DFT results

* TiAg$_{5}$ (P4/mmm), at the lattice parameters of HfAg$_{5}$: DFT (PBEsol) net spin moment 0.15 μB per atom
* Ta$_{2}$SnVS$_{8}$ (Pmm2): rVV10 (remark: doubtful) net spin moment 0.14 μB per atom
* FePtCu$_{2}$ (P4mm), at the lattice parameters of FeNiCu$_{2}$: r2SCAN+rVV10 net spin moment 0.76 μB per atom
* CoNi2In3 (P4/mmm): r2SCAN meta-GGA net spin moment 0.24 μB per atom
* Mn2AlB2 MAB phase (Cmmm), -1% uniaxial strain along [100]: r2SCAN meta-GGA net spin moment 0.19 μB per atom
* Fe$_{2}$RuAl$_{3}$ (P4/mmm): rev-vdW-DF2 net spin moment 0.25 μB per atom
* CoMoN$_{2}$ (P6$_{3}$mc): HSE06 hybrid DFT net spin moment 0.71 μB per atom
* Pt4VMnTi2 (Cmmm, #65): HSE06 hybrid DFT net spin moment 0.85 μB per atom
* CrCuTe$_{4}$ (P2/m), (100) biaxial strain, ε = +1.5%: r2SCAN+rVV10 net spin moment 0.49 μB per atom
* TiMnAu$_{4}$ (Cmmm): r2SCAN meta-GGA net spin moment 0.79 μB per atom
* YMn2Si2 (I4/mmm), on the lattice of ScMn2Si2: DFT-LDA net spin moment 0.61 μB per atom
* MgVO$_{2}$ (C2/m): HSE06 hybrid DFT net spin moment 0.00 μB per atom